First-principles data

compound & case & method & remark & barrier to hop into a neighbouring Zr vacancy [eV] \\
\hline
substitutional Pd on the Zr site in amorphous Zr$_{41}$Si$_{11}$N$_{48}$ & arithmetic mean over sites & PBEsol on r2SCAN geometries & not checked against measurements; a learned potential made the glass; other atoms move most in some hops; some hops don't start from their lowest state; sites were chosen for an easy hop of the host's atom & 0.62 \\